First-principles data

Crystal  Symmetry  System  Theory  Charge-state transition level (−/+) referenced to the VBM [eV]  Charge-state transition level (−/+) under the CBM [eV]
HgCu₂SiTeS₃  Cm, No. 8  Te-site F (F_{Te})  HSE06  0.84  0.37